Computed values

| Crystal | Symmetry | Case | Theory | Calculated surface gap [eV] |
|---|---|---|---|---|
| TiGeVO6 | P42nm | (110) surface, ending in 3 O over Ti2Ge2V2O6 | r2SCAN+U | 0.68 |
| V2FeAgO7 | P-1, No. 2 | (010) face, top layer O, then AgFeO2, O and O | r2SCAN+U | 1.69 |
| Ba4Sn3O10 | Cmce | (001) surface, ending in half a plane of O over O | DFT-r2SCAN | 3.13 |
| wurtzite-stannite CdCu2SiS4 | - | (010) face, top layer 2 S, then 2 Cu | DFT-r2SCAN | 1.44 |
| Sr2H3I | P-3m1 | (0001) surface, ending in half a plane of I over Sr | DFT-r2SCAN | 2.34 |
| CuYBaTe3 | Cmcm, No. 63 | (011) face, top layer Cu, then Te | r2SCAN+rVV10 | 0.52 |
| Ni2BaS4 | P21/m, No. 11 | (010) face, top layer half a layer of NiS2, then BaNiS2 | DFT-r2SCAN | 0.20 |
| Sn2OF5 | C2/m, No. 12 | (100) face, top layer F, then F and F | DFT-r2SCAN | 2.37 |
| marcasite FeS2 | Pnnm, No. 58 | (100) face, top layer S, then Fe | DFT-r2SCAN | 0.00 |
| Ca5P8 | C2/m, No. 12 | (10-1) face, top layer P, then P and Ca5P4 | DFT-r2SCAN | 1.08 |
| TcP3 | Pnma | (201) surface, ending in P over P, P and P | DFT-r2SCAN | 0.00 |
| TiO(SO4)·H2O | P212121, No. 19 | (101) face, top layer half a layer of O, then 2 O and O | DFT-r2SCAN | 2.71 |
| Bi2Se3O10 | C2/c, No. 15 | (110) face, top layer O, then half a layer of O and Se | DFT-r2SCAN | 4.06 |
| ScSe2 | C2/m, No. 12 | (201) face, top layer Se, then Se and Sc | DFT-r2SCAN | 0.41 |
| Cs3MnF7 | P4/mbm | (110) surface, ending in half a plane of Cs2F2 over Cs | r2SCAN+U | 2.47 |
| Cu2BaO3 | Cmmm, No. 65 | (111) face, top layer O, then Cu | DFT-r2SCAN | 0.66 |
| AsO2 | Pnma, No. 62 | (001) face, top layer 2 O (out of AsO2), then As, As (out of AsO2), 2 O, 2 O, AsO2, As, As and AsO2 | r2SCAN+rVV10 | 3.86 |
| α-NaFeO2-type CeKS2 | - | (10-14) face, top layer S, then KCe | r2SCAN+rVV10 | 0.80 |
| delafossite AgYbO2 | - | (0001) face, top layer half a layer of Ag, then O | DFT-r2SCAN | 0.63 |
| BiSiTe3 | P-31m, No. 162 | (11-26) face, top layer 1.5 Te (out of BiSiTe3), then Si0.5Te1.5 (out of BiSiTe3), BiSi0.5Te1.5 (out of BiSiTe3), BiSiTe1.5 (out of BiSiTe3) and BiSiTe3 | r2SCAN+rVV10 | 0.95 |
| ScSiTe3 | P-31m, No. 162 | (0001) face, top layer 3 Te, then Si | r2SCAN+rVV10 | 0.82 |
| TlF | Pbcm, No. 57 | (001) face, top layer TlF, then TlF | r2SCAN+rVV10 | 3.11 |
| RuPS | P21/c | (100) surface, ending in S over Ru | DFT-r2SCAN | 0.00 |
| SrVB2O6 | P-1, No. 2 | (100) face, top layer half a layer of O, then B, O, half a layer of O and SrV | r2SCAN+U | 1.06 |